Computed values

Cu2CdSiS4 (I-42m) was studied in r2SCAN+rVV10, where its density equals 4.37 g/cm³, its energy above competing phases equals -15 meV/atom and its cohesive energy equals 3.97 eV/atom. In the lab, Cu2CdSiS4 (orthorhombic, Pmn21) shows a density of 4.27 g/cm³ (X-ray density). Cu3TaTe4 (P-43m) was studied in r²SCAN, where its density equals 6.92 g/cm³, its energy above competing phases equals -92 meV/atom and its cohesive energy equals 3.91 eV/atom.